Computed values

Calculations on ZnI<sub>2</sub>O<sub>6</sub> (P2<sub>1</sub>) (T/K = 300) with r2SCAN yield a κ<sub>lat</sub> (a axis) of 1.9 W m⁻¹ K⁻¹, a κ<sub>L</sub>,b of 1.2 W m⁻¹ K⁻¹ and a lattice thermal conductivity along the c axis of 1.7 W m⁻¹ K⁻¹. Calculations on half-Heusler SnPdTi (T/K = 600) with r2SCAN yield a κ<sub>L</sub> of 6.9 W m⁻¹ K⁻¹, a κ<sub>lat</sub> without phonon-isotope scattering of 7.0 W m⁻¹ K⁻¹, a κ<sub>L</sub> at 100 nm grain size of 4.3 W m⁻¹ K⁻¹, a phonon thermal diffusivity D<sub>ph</sub> of 3.3 mm²/s, a constant-volume volumetric heat capacity ρc_v of 2.08 MJ/(m³ K) and an anharmonic linewidth/frequency (heat-capacity-weighted, %) of 1.3.